crystal  space group  functional  remark  formation energy referenced to the Pm3̄m phases of CoAl and CoFe [meV/atom]
Co₃AlFe₂  P3̄m1  DFT-PBEsol  doubtful: it includes the strain energy of another functional's geometry  -4.687